{"formula": "BiGeO4", "sg": "I41/a", "xc": "G0W0 from r2SCAN", "Fermi-level band narrowing in r2SCAN-based single-shot GW [%]": -9, "occupied quasiparticle bandwidth from one-shot GW on r2SCAN [eV]": 8.82, "Z(EF) from r2SCAN-based G0W0": 0.56}
{"formula": "antimony(III,V) oxide (SbO2)", "sg": "Fd-3m", "xc": "G0W0 from r2SCAN", "Fermi-level band narrowing in r2SCAN-based single-shot GW [%]": -3, "occupied quasiparticle bandwidth from one-shot GW on r2SCAN [eV]": 11.65, "Z(EF) from r2SCAN-based G0W0": 0.55}
{"formula": "InNb4O6", "sg": "P4/mmm", "xc": "G0W0 from r2SCAN", "Fermi-level band narrowing in r2SCAN-based single-shot GW [%]": -2, "occupied quasiparticle bandwidth from one-shot GW on r2SCAN [eV]": 8.76, "Z(EF) from r2SCAN-based G0W0": 0.67}
{"formula": "RbBiO3", "sg": "Pm-3m", "xc": "G0W0 from r2SCAN", "Fermi-level band narrowing in r2SCAN-based single-shot GW [%]": -2, "occupied quasiparticle bandwidth from one-shot GW on r2SCAN [eV]": 11.83, "Z(EF) from r2SCAN-based G0W0": 0.51}
{"formula": "Li2BaBiF6", "sg": "Fm-3m", "xc": "G0W0 from r2SCAN", "Fermi-level band narrowing in r2SCAN-based single-shot GW [%]": 12, "occupied quasiparticle bandwidth from one-shot GW on r2SCAN [eV]": 0.81, "Z(EF) from r2SCAN-based G0W0": 0.55}
{"formula": "BaInNb2O6", "sg": "Fm-3m", "xc": "G0W0 from r2SCAN", "Fermi-level band narrowing in r2SCAN-based single-shot GW [%]": -16, "occupied quasiparticle bandwidth from one-shot GW on r2SCAN [eV]": 8.06, "Z(EF) from r2SCAN-based G0W0": 0.65}
{"formula": "SbBr4", "sg": "Fd-3m", "xc": "G0W0 from r2SCAN", "Fermi-level band narrowing in r2SCAN-based single-shot GW [%]": -2, "occupied quasiparticle bandwidth from one-shot GW on r2SCAN [eV]": 1.14, "Z(EF) from r2SCAN-based G0W0": 0.55}
{"formula": "BiGe2O6", "sg": "P-31m", "xc": "G0W0 from r2SCAN", "Fermi-level band narrowing in r2SCAN-based single-shot GW [%]": -11, "occupied quasiparticle bandwidth from one-shot GW on r2SCAN [eV]": 11.46, "Z(EF) from r2SCAN-based G0W0": 0.60}
{"formula": "Sr4Ta3O10", "sg": "I4/mmm", "xc": "G0W0 from r2SCAN", "Fermi-level band narrowing in r2SCAN-based single-shot GW [%]": 2, "occupied quasiparticle bandwidth from one-shot GW on r2SCAN [eV]": 1.40, "Z(EF) from r2SCAN-based G0W0": 0.63}
{"formula": "KBa3Hf2Nb2O12", "sg": "P-4m2", "xc": "G0W0 from r2SCAN", "Fermi-level band narrowing in r2SCAN-based single-shot GW [%]": 5, "occupied quasiparticle bandwidth from one-shot GW on r2SCAN [eV]": 0.34, "Z(EF) from r2SCAN-based G0W0": 0.57}
{"formula": "CsBiInCl6", "sg": "F-43m", "xc": "G0W0 from r2SCAN", "Fermi-level band narrowing in r2SCAN-based single-shot GW [%]": -6, "occupied quasiparticle bandwidth from one-shot GW on r2SCAN [eV]": 0.88, "Z(EF) from r2SCAN-based G0W0": 0.64}
{"formula": "NaCaN4", "sg": "I41/amd", "xc": "G0W0 from r2SCAN", "Fermi-level band narrowing in r2SCAN-based single-shot GW [%]": 14, "occupied quasiparticle bandwidth from one-shot GW on r2SCAN [eV]": 2.04, "Z(EF) from r2SCAN-based G0W0": 0.53}